Calculated properties

(0 0 1) SrNi4P2 surface (space group #136), 8.7 Å slab by vdW-DF-cx (remark: doubtful: it includes the strain energy of another functional's geometry) -> surface energy σ 1.91 J m⁻²
Tl2PdClBr3 (space group Amm2), (010) surface, 10.1 Å film by mBEEF (remark: doubtful: it includes the strain energy of another functional's geometry) -> surface energy σ 0.17 J m⁻²
(10-10) CdZn2S2Se surface (space group #186), 6.8 Å slab by HSEsol (remark: doubtful: it includes the strain energy of another functional's geometry) -> surface energy σ 0.38 J m⁻²
Ca4IrZn (space group C2/c), (001) surface, 11.0 Å film by hybrid DFT (HSE06) (remark: doubtful: it includes the strain energy of another functional's geometry) -> surface energy σ 0.76 J m⁻²
(11-20) RbAlSbH surface (space group #160), 13.1 Å slab by r2SCAN+SOC (remark: doubtful: it includes the strain energy of another functional's geometry) -> surface energy σ 0.40 J m⁻²
bismuth oxyselenide (Bi2O2Se) (space group #15), (1 0 0) slab, 4.1 Å slab by DFT (PBEsol) -> surface energy σ 0.25 J m⁻²
(11-20) Sc4GaC2Sb surface (space group #187), 8.3 Å slab by MACE-MPA-0 (machine-learned potential) -> surface energy σ 1.27 J m⁻²
(1 0 1) Ta4FePt surface (space group #124), 3.9 Å slab by EAM (force field) -> surface energy σ 2.20 J m⁻²
(11-20) Ni3CuAl3 surface (space group #160), 4.0 Å slab by DFT (LDA) (remark: doubtful: it includes the strain energy of another functional's geometry) -> surface energy σ 2.02 J m⁻²
(0 1 0) CuHg2InSe4 surface (space group #8), 10.5 Å slab by MS0 (remark: doubtful: it includes the strain energy of another functional's geometry) -> surface energy σ 0.19 J m⁻²
TaNi2Al (space group Fm-3m), (110) surface, 10.5 Å film by DFT (r2SCAN) -> surface energy σ 2.20 J m⁻²
Sc2Hf2N3 (space group C2/m), (001) surface, 10.8 Å film by hybrid DFT (HSE06) (remark: doubtful: it includes the strain energy of another functional's geometry) -> surface energy σ 1.74 J m⁻²